Q: What does ωB97M-V//ωB97X-D3(BJ) give for the gas-phase metathesis reaction Hf(N(CH3)2)4 + SiH(CH3)3 ⟶ HfH(N(CH3)2)3 + Si(CH3)3(N(CH3)2) (remark: not checked against measurements)?
A: The enthalpy of the singlet transition state relative to the separated reactants at 298 K is 36.8 kJ/mol.

Q: What does r2SCAN give for BN in the cubic F-43m structure with 6.25% of the N atoms replaced by C (5.3×10²¹ cm⁻³) (periodic dopants in charge state q = 0, undoped lattice parameters from r2SCAN, w/o SOC) (remark: the same calculation in HSE06 missed its lab check)?
A: The optical effective mass of the undoped host at the same hole concentration in the rigid-band approximation is 0.758 m_e and the unscreened plasmon energy of the undoped host at matched hole density in the rigid-band approximation (RBA) is 3.11 eV.